RhPCl$_{2}$, point defect $\mathrm{Te_{P}}$ in a sheet, sublattice concentration 1/9 by HSE03 (remark: doubtful) => electron affinity 5.2 eV
RbScTe2 (P63/mmc), (11-20) surface, 8.5 Å film by r²SCAN+D3(BJ) => electron affinity 2.9 eV
Al$_{3}$InP$_{2}$Sb$_{2}$ (P3m1), (11$\bar{2}$0) slab, 6.3 Å thin film by r2SCAN => electron affinity 4.4 eV
AlGa$_{2}$InO$_{6}$ (C2/c), (001) slab, 10.4 Å thin film by r2SCAN => electron affinity 4.8 eV
Ce2N2Se (P-3m1), (10-11) surface, 15.1 Å film by r²SCAN+D3(BJ)-ATM => electron affinity 1.7 eV
LaLi$_{2}$NaP$_{2}$ (P$\bar{3}$m1), (11$\bar{2}$0) slab, 10.7 Å thin film by optB88-vdW => electron affinity 2.7 eV
antimony telluride, isolated sheet by HISS => electron affinity 4.2 eV
Zn$_{3}$Hg$_{2}$Se$_{5}$ (Imm2), (100) slab, 4.1 Å thin film by LDA => electron affinity 4.2 eV
GaIn$_{3}$Se$_{3}$S, neutral point defect $\mathrm{S_{In}}$ (next to 1 Ga and 3 Se) in a sheet, 32 atoms/cell by HSE06 (remark: doubtful) => electron affinity 5.2 eV
Zn$_{3}$S$_{2}$Se (P31m), (10$\bar{1}$0) slab, 11.5 Å thin film by HSE06 => electron affinity 3.3 eV
SnSiGe$_{2}$ (P$\bar{3}$m1), (10$\bar{1}$0) slab, hydrogen-terminated film, 10.7 Å thick by HSE06 => electron affinity 3.7 eV
W2SeTe3 (P21/m), sheet, 1 layer by r²SCAN+rVV10 (remark: doubtful) => electron affinity 3.8 eV
ZrTi2Sn2S10 (C2/m), sheet, 2 layers by r²SCAN+D3(BJ) => electron affinity 5.9 eV
Sn2S3Te (C2/m), sheet, 2 layers by rVV10 => electron affinity 5.6 eV
PdBaO$_{3}$ (P6$_{3}$mc), (10$\bar{1}$0) slab, 14.7 Å thin film by r²SCAN+D3(BJ) => electron affinity 2.2 eV
CuCs$_{2}$BrCl$_{6}$ (I4/mmm), (100) slab, 7.5 Å thin film by r2SCAN => electron affinity 6.0 eV